First-principles data

| Formula | Symmetry | Functional | Elastic stiffness c44 [GPa] | Poisson's ratio (Voigt–Reuss–Hill average) | Longitudinal wave velocity of the polycrystalline aggregate [km/s] | Transverse elastic wave velocity in the polycrystal [km/s] | Debye temperature Θ_D from the average sound velocity [K] |
|---|---|---|---|---|---|---|---|
| BaHI (barium hydride iodide) | #129 | PET-OMAD-S (machine-learned potential) | 18.87 | 0.244 | 2.977 | 1.732 | 189.4 |